Computed values

r2SCAN meta-GGA gives trigonal Co<sub>6</sub>Ni<sub>6</sub>H<sub>5</sub> in #164 a volume per atom of 8.1 A^3/atom.
r2SCAN+rVV10 predicts that monoclinic Zn<sub>2</sub>In<sub>2</sub>Se<sub>5</sub> in #5 has a volume per atom of 25.8 A^3/atom.
r2SCAN+rVV10 predicts that monoclinic Fe<sub>3</sub>TaSe<sub>5</sub> in #5 has a volume per atom of 22.1 A^3/atom.
r2SCAN meta-GGA gives K3OsNb2O6(BO3)2 in Ima2 a volume per atom of 12.9 A^3/atom.
r2SCAN+rVV10 gives orthorhombic ZrSbAs in #58 a volume per atom of 21.7 A^3/atom.
r2SCAN meta-GGA gives rhombohedral K<sub>4</sub>HgCdAsP in #160 a volume per atom of 33.7 A^3/atom.
r2SCAN meta-GGA predicts that tetragonal LiSc<sub>3</sub>Ga<sub>2</sub>H<sub>4</sub> in #123 has a volume per atom of 12.2 A^3/atom.
r2SCAN meta-GGA predicts that rhombohedral Co<sub>3</sub>RuRh<sub>2</sub> in #155 has a volume per atom of 12.6 A^3/atom.